Calculations on gaseous FeI2(CO)3⁻ (doublet, anion of: tricarbonyldiiodoiron) with ωB97X-D3(BJ) yield a largest angle subtended at Fe by C and I of 119 deg and an angle between two Fe–I bonds of 123 deg.